According to r²SCAN, Bi2S2Te (Immm, No. 71) has a CBM effective mass of 0.17 mₑ. At the r2SCAN+rVV10 level, TeO3 (Ama2, No. 40) shows a CBM effective mass of 0.51 mₑ. According to PBEsol+D3(BJ), TeI4 (I41/amd) has a CBM effective mass of 1.17 mₑ. According to HSE06+D3, C20H28S4 (P-1, No. 2) has a CBM effective mass of 1.32 mₑ. At the LDA level, GeBi2Te4 (R-3m) (-1.2% uniaxial strain along [11-20]) shows a CBM effective mass of 0.09 mₑ. At the r2SCAN+rVV10 level, Sn3Sc6Te11Se (Cm, No. 8) (remark: doubtful) shows a CBM effective mass of 1.41 mₑ. At the r²SCAN level, LaCdSbS (R-3m) shows a CBM effective mass of 0.14 mₑ. According to HSE06+D3(BJ), C3HClTe3 (P21/c, No. 14) has a CBM effective mass of 1.02 mₑ. According to r²SCAN, ScGaO3 (C2/c) has a CBM effective mass of 0.50 mₑ. At the optB88-vdW level, RbAlSe2O8 (P-3m1, No. 164) shows a CBM effective mass of 0.50 mₑ. According to rev-vdW-DF2, 3R-MoS2 (R3m) has a CBM effective mass of 0.64 mₑ. Experiment gives MoS2 (P63/mmc) an electron mass of 0.85 m_e (approximate, electron-doped surface layer, density of order 1e13 cm-2, ARPES). At the r²SCAN level, SrPdF6 (R-3, No. 148) (remark: doubtful) shows a CBM effective mass of 3.41 mₑ. At the r2SCAN+D3(BJ) level, CaMgTi4O10 (Amm2, No. 38) (uniaxial strain ∥ [001]: -1%) (remark: doubtful) shows a CBM effective mass of 1.32 mₑ. According to r²SCAN, Zn2Al2SiGeO8F2 (C2, No. 5) has a CBM effective mass of 0.39 mₑ. At the vdW-DF-C09 level, ordered Sn0.5Ge0.5O2 (Cmmm, No. 65) (-2.4% isotropic strain within the (100) plane) shows a CBM effective mass of 0.21 mₑ. According to GGA-PBEsol, CdMnS2 (Cm, No. 8) ((100)-plane biaxial strain: +1%, cell clamped out of plane) has a CBM effective mass of 0.24 mₑ. According to LDA (VWN), beta-V2O5 (remark: doubtful) has a CBM effective mass of 0.97 mₑ. According to r²SCAN, La2Sc3GaN6 (Pm, No. 6) has a CBM effective mass of 0.30 mₑ. According to r2SCAN-L, ordered GeSe0.25Te0.75 (Cm, No. 8) (remark: doubtful) has a CBM effective mass of 0.16 mₑ. At the HSE level, Cs2Cu2Cd2Se3S (Cm, No. 8) (uniaxial strain ∥ [100]: +2.25%) shows a CBM effective mass of 0.29 mₑ. According to r2SCAN+D3(BJ), C2H6S2 (P212121, No. 19) ([100], [010] shear strain component = +1.5%) has a CBM effective mass of 1.39 mₑ. At the r2SCAN+rVV10 level, CI3F (Pnma, No. 62) (pressure: 3 GPa) (remark: doubtful) shows a CBM effective mass of 1.33 mₑ. According to LDA, a two-dimensional (2D) nanosheet of GeSb2Te4 (-2% uniaxial strain along the shortest lattice vector) has a CBM effective mass of 0.14 mₑ. At the r2SCAN+D3(BJ)-ATM level, Ge2H6O2S (Cmcm, No. 63) shows a CBM effective mass of 0.78 mₑ.